Calculated properties

According to r²SCAN+rVV10, the reaction [C4H9S]* + Ru(PhEt)(Et-chd) → [C4H9S]Ru(PhEt)* + Et-chd (Ru(PhEt)(Et-chd) = (1-ethyl-1,4-cyclohexadiene)(ethylbenzene)ruthenium) at a full inhibitor layer of butanethiol (bound by BuSH → C4H9S* + ½ H2; 6.1 per nm²), less one molecule per cell, on clean Cu(111) surface (1.48 nm² of surface per supercell) (remark: not checked against measurements; from a constrained structure, not a true saddle; its electronic state is in doubt) has an energy of the transition state with respect to the separated reactants of 3.25 eV and an activation barrier from the adsorbed state of 3.93 eV.

At the optB88-vdW//r²SCAN+rVV10 level, the reaction Hf(NMe2)4 → C8H23HfN4* + H* (by C-H scission; Hf(NMe2)4 = tetrakis(dimethylamido)hafnium) at a full inhibitor layer of phenylphosphonic acid (bound by PhPO3H2 → PC6H6O3* + ½ H2; 2.0 per nm²), less one molecule per cell, on bare W(110) (1.48 nm² cell) (remark: not checked against measurements) shows an energy of the transition state with respect to the separated reactants of -1.74 eV, an activation barrier from the adsorbed state of 0.35 eV, a shift of the transition-state energy by the inhibitor, inhibited less uninhibited surface, each at its best site of 1.19 eV and a ΔE, separated reactants → adsorbed products of -2.35 eV.